Calculated properties

We ran mTASK on Bi2RuFeO6 [P4/mmm] and found that its density of states within about 0.2 eV of the Fermi level is 0.211 states/eV per atom, its spin polarisation near the Fermi level is -77.21 % and its largest spin moment on one atom is 4.198 μB.

When rock-salt InP [Fm-3m] is calculated with sX-LDA, the density of states within about 0.2 eV of the Fermi level is 0.452 states/eV per atom and the mean Fermi velocity is 8.100 10⁵ m/s.

When SnReS4 [P2/m] (lattice parameters set to SnReSe4 values) is calculated with r²SCAN+rVV10, the density of states within about 0.2 eV of the Fermi level is 0.368 states/eV per atom, the spin polarisation near the Fermi level is 31.32 % and the largest spin moment on one atom is 2.233 μB.

When MnCo [P4/mmm] is calculated with PBEsol (remark: not the ground state; doubtful), the density of states within about 0.2 eV of the Fermi level is 1.182 states/eV per atom, the mean Fermi velocity is 3.453 10⁵ m/s, the largest spin moment on one atom is 0.841 μB and the energy relative to the CsCl type structure is -27.74 meV/atom.

When Fe3N2 [I4/mmm] is calculated with PBEsol+SOC, the density of states within about 0.2 eV of the Fermi level is 0.835 states/eV per atom, the largest spin moment on one atom is 2.126 μB and the largest orbital moment on one atom, in size is 0.071 μB.

We ran r2SCAN on Ca2YSe3 [P-3m1] (lattice parameters set to Ca2YS3 values) and found that its density of states within about 0.2 eV of the Fermi level is 0.203 states/eV per atom, its shear modulus (Hill average) is 53.22 GPa, its Young's modulus (Hill average) is 135.6 GPa, its elastic constant C11 is 168.1 GPa, its elastic constant C12 is 53.38 GPa and its elastic constant C13 is 78.02 GPa.

We ran PBEsol on Co2RhNi2Al5 [Amm2] (+1% biaxial strain parallel to (010)) (remark: doubtful: the k-mesh, or the interpolation on it, may be too coarse) and found that its density of states within about 0.2 eV of the Fermi level is 0.547 states/eV per atom.

We ran PBEsol on LaYCo [Immm] and found that its density of states within about 0.2 eV of the Fermi level is 0.948 states/eV per atom.

We ran PBEsol on IrNi3Ag4 [R3m] and found that its density of states within about 0.2 eV of the Fermi level is 1.075 states/eV per atom, its spin polarisation near the Fermi level is -45.93 % and its largest spin moment on one atom is 0.594 μB.

When δ-SnAu [P63/mmc] is calculated with HSE06, the density of states within about 0.2 eV of the Fermi level is 0.293 states/eV per atom and the mean Fermi velocity is 13.11 10⁵ m/s.

We ran MS-PBEl on FeRu4In5 [P4/mmm] (at 7.5 gigapascals) and found that its density of states within about 0.2 eV of the Fermi level is 0.729 states/eV per atom, its spin polarisation near the Fermi level is -14.54 % and its largest spin moment on one atom is 2.389 μB.

We ran PBEsol on Hg2GaBi5 [Cm] and found that its density of states within about 0.2 eV of the Fermi level is 0.459 states/eV per atom.

We ran PBEsol on CoPtNiSi3 [Pmm2] (+0.5% biaxial strain parallel to (100)) and found that its density of states within about 0.2 eV of the Fermi level is 0.546 states/eV per atom, its energy relative to the unstrained cell is 0.163 meV/atom and its mean in-plane stress, positive in tension is 0.455 GPa.

When ScMnGe [P4/nmm] is calculated with HSE06, the density of states within about 0.2 eV of the Fermi level is 0.283 states/eV per atom, the spin polarisation near the Fermi level is -54.94 %, the largest spin moment on one atom is 4.174 μB and the energy relative to the P-62m structure is 5.11 meV/atom.

We ran r2SCAN on MnMo3Ga4 [P4/mmm] (remark: not the ground state) and found that its density of states within about 0.2 eV of the Fermi level is 0.701 states/eV per atom, its spin polarisation near the Fermi level is -5.53 % and its largest spin moment on one atom is 3.438 μB.

When Fe5Ga2Si [I4/mmm] ((001)-plane biaxial strain: +1.5%, cell clamped out of plane) is calculated with PBEsol, the density of states within about 0.2 eV of the Fermi level is 0.772 states/eV per atom, the spin polarisation near the Fermi level is 49.14 %, the largest spin moment on one atom is 2.172 μB, the magnetocrystalline anisotropy (positive for an easy axis) is 0.040 meV/atom, the magnetocrystalline anisotropy per volume (positive for an easy axis) is 0.576 MJ/m³ and the orbital moment of the most magnetic element is 0.001 μB.

We ran WC on Ga2As2Se3Te3 [P2/m] and found that its density of states within about 0.2 eV of the Fermi level is 0.373 states/eV per atom.

When FePt2Ga [I4/mmm] (uniaxial strain ε = +2% along [001]) is calculated with WC, the density of states within about 0.2 eV of the Fermi level is 0.686 states/eV per atom, the mean Fermi velocity is 3.461 10⁵ m/s, the spin polarisation near the Fermi level is -61.25 %, the largest spin moment on one atom is 2.854 μB, the energy relative to the unstrained cell is 2.709 meV/atom and the uniaxial stress, positive in tension is 3.408 GPa.

We ran HSE06 on Ru2IrO6 [P-3m1] and found that its density of states within about 0.2 eV of the Fermi level is 0.232 states/eV per atom.

When ZrNb2MoC4 [R-3m] is calculated with r2SCAN, the density of states within about 0.2 eV of the Fermi level is 0.354 states/eV per atom.

When YRhC [P42/mmc] is calculated with r2SCAN, the density of states within about 0.2 eV of the Fermi level is 0.475 states/eV per atom, the shear modulus (Hill average) is 60.14 GPa, the Young's modulus (Hill average) is 158.5 GPa, the elastic constant C11 is 404.0 GPa, the elastic constant C12 is 83.09 GPa and the elastic constant C13 is 73.91 GPa.

When Ti2W5 [C2/m] is calculated with HSEsol+SOC, the density of states within about 0.2 eV of the Fermi level is 0.663 states/eV per atom.

When Sr2ScCuO6 [Fm-3m] (on the lattice of Sr2ScAuO6) is calculated with r2SCAN, the density of states within about 0.2 eV of the Fermi level is 0.582 states/eV per atom.

When Au3Cu2 [R-3m] (lattice parameters set to Pd3Cu2 values) is calculated with r2SCAN, the density of states within about 0.2 eV of the Fermi level is 0.268 states/eV per atom, the shear modulus (Hill average) is 55.49 GPa, the Young's modulus (Hill average) is 156.3 GPa, the elastic constant C11 is 410.3 GPa, the elastic constant C12 is 258.4 GPa and the elastic constant C13 is 213.9 GPa.